Compound, System, measured, Method, Remark, Result
largely disordered La on amorphous HfO2 with 4.5 O/nm² between them, -, -, r2SCAN meta-GGA, a learned potential made the glass; this method failed its lab check, "effective gate work function φ_m,eff 3.333 eV"
interface between TiN(001) and MgSiN2(100) (β-NaFeO2 type), -, -, r²SCAN+rVV10 with HSE06 band edges, -, φ_Bn 2.82 eV
H interstitial at the PtSi(001)/Si(001) interface, 0.84×10¹⁴ per cm², -, r2SCAN meta-GGA, another sort of site lies lower; an idealized interface; this method failed its lab check, energy of segregation from the silicon interior to the interface -1.54 eV; E_seg (relative to bulk PtSi) -1.44 eV; E(impurity in PtSi) − E(impurity in Si) -0.09 eV
interface between Nb(110) and Pb-terminated PbTiO3(100) (tetragonal perovskite type), -, -, r²SCAN+rVV10, this method failed its lab check, work of interfacial separation per unit area 1.42 J/m^2; work of adhesion (capped at twice the metal surface energy) 1.42 J/m^2; contact angle 115 degrees
Se in Au, -, -, r2SCAN meta-GGA, -, SFE change per unit solute content -6.453 mJ/m² per at.%; SF energy of the undoped metal 32.428 mJ/m²; excess volume per solute atom 5.258 Å^3
P42/mnm TaO2(110) on P21/m Zn3Mo2O9(10-2), -, -, r²SCAN+rVV10, this method failed a lab check: work of separation, interface separation energy 1.33 J/m^2
Pm-3n Nb3Sn(110) on Pn-3m SiC2N4(110), -, -, r²SCAN+rVV10, -, minimum distance across the interface d_min 2.00 Å; potential step due to the interface dipole -0.06 eV
Cmcm TaB(010) on P63/mmc InGaO3(10-10), -, -, r²SCAN+rVV10 with HSE06 band edges, this method failed a lab check: a barrier's change between two metals on one substrate, φ_Bn 0.15 eV; φ_Bp 3.15 eV
Si0.75Ge0.25/Si(110) interface containing Cu interstitials, 1.19×10¹⁴ per cm², -, HSE06 hybrid DFT, the alloy is an ordered stand-in, "ΔE (interstitial in Si bulk minus main interface site) 0.01 eV; energy difference, interfacial interstitial minus principal interface site 0.00 eV; E_rel of an interstitial in the Si0.75Ge0.25 interior vs. the main interface site 0.06 eV"
interface between Ru(0001) and Ta2O5(111) (B-type pentoxide type), -, -, r²SCAN+rVV10, -, vertical distance across the interface 1.91 Å
Nb3Te/AlGaN2(0001) interface, -, -, r2SCAN meta-GGA, -, interfacial energy γ 0.53 J/m^2
ZrOS(110) on a rhombohedral BaTiO3(11-20) substrate, -, -, r²SCAN+rVV10, -, interface separation energy 1.53 J/m^2; minimum distance across the interface d_min 2.09 Å; potential step due to the interface dipole 1.93 eV
PbSnO3/BaZr0.5Ge0.5O3 on PbSnO3(001), -, -, a dielectric-dependent hybrid + spin-orbit coupling, -, E_v(PbSnO3) - E_v(BaZr0.5Ge0.5O3) 0.737 eV; calculated E_g(PbSnO3) 3.003 eV; calculated E_g(BaZr0.5Ge0.5O3) 5.950 eV
Au in Rh at 600 K, -, -, r2SCAN meta-GGA, -, Gibbs energy of GB segregation -0.495 eV; grain boundary segregation energy for the lowest-energy site -0.773 eV; excess volume per solute atom 3.626 Å^3
1L-PtSTe/1L-ZrSeS, -, -, r²SCAN+rVV10, "unreliable, as it has next to no gap", adhesion energy 14.67 meV/Å^2; d_interlayer 3.552 Å; interface dipole barrier -0.263 eV
SrTiO3(100)/CdCl2(0001) heterojunction, -, -, r²SCAN+rVV10 with HSE06 band edges, -, E_v(SrTiO3) - E_v(CdCl2) 3.74 eV; E_c(SrTiO3) - E_c(CdCl2) 2.22 eV
interface between Pd(001) and Pb-terminated PbTiO3(100) (tetragonal perovskite type), -, -, r²SCAN+rVV10 with HSE06 band edges, -, φ_Bn 1.67 eV
TaRu(101) on a KMgF3(100) substrate, -, -, r²SCAN+rVV10 with HSE06 band edges, this method failed a lab check: a barrier's change between two metals on one substrate, φ_Bn 3.51 eV; φ_Bp 6.29 eV
Co2FeAl(100) on a Ba5Sb4(100) substrate, -, -, r²SCAN+rVV10, -, minimum distance across the interface d_min 2.59 Å; potential step due to the interface dipole 0.26 eV
V3Sb(100) on a HfO2(001) [Pbca] substrate, -, -, r²SCAN+rVV10 with HSE06 band edges, this method failed a lab check: a barrier's change between two metals on one substrate, φ_Bn 1.72 eV; φ_Bp 4.29 eV
"GdSi/Si(001) interface, with Y segregated at the interface", -, -, r2SCAN meta-GGA, -, interfacial energy γ 0.42 J/m^2
I-4 Zr3Te(101) on Fm-3m Li2Se(110), -, -, r²SCAN+rVV10, -, minimum distance across the interface d_min 2.62 Å; potential step due to the interface dipole 0.38 eV
SrTiO3(100)/Si(100) heterojunction, -, "the interface of Si with SrTiO3: conduction band offset = 0 eV (in size, photoemission); the interface of SrTiO3 with Si: valence band offset = 2.1 eV (Si's edge is the higher)", r²SCAN+rVV10, this method missed its lab check, E_v(SrTiO3) - E_v(Si) -2.39 eV; E_c(SrTiO3) - E_c(Si) -0.87 eV
TmIn3(110) on an YIr2(110) substrate, -, -, r²SCAN+rVV10, -, interface separation energy 3.67 J/m^2; minimum distance across the interface d_min 2.66 Å; contact potential V_c -1.03 eV